DFT results

| Formula | Method | Remark | Push-out rate per path for descending the step at 25 °C [s⁻¹] | Push-out rate per path for descending the step at 100 °C [s⁻¹] | Push-out rate per path for descending the step at 250 °C [s⁻¹] | Push-out rate per path for descending the step at 400 °C [s⁻¹] |
|---|---|---|---|---|---|---|
| a single Cu adatom at a B step (with a triangular microfacet), with Ti in every second site of its edge, of Cu(111) | transition-state theory on RPBE with PBEsol's prefactor | the same calculation in r2SCAN+rVV10 missed its lab check on barriers; the slab's magnetism may be an artefact; the added element's arrangement is assumed; the prefactor is assumed, and may be tenfold off; only a scale, as the barrier is under 3 kT | 1.9e+12 | 2e+12 | 2e+12 | 2e+12 |